Simulation summary

* Nb₆Pd₇ (R3̄m): PBEsol DOS near EF (about ±0.4 eV) 1.044 states/eV per atom
* MoNi₇ (Fm3̄m), -4.5% (001) biaxial strain: r2SCAN atomic volume 10.7 A^3/atom